CuAuIn$_3$ (#10) by r2SCAN -> mean distance d$_{avg}$ of the 11 nearest atoms from the Cu site 2.977 angstrom
Y4CoCuPd (P2/m) by r2SCAN -> mean distance d$_{avg}$ of the 11 nearest atoms from the Cu site 3.101 angstrom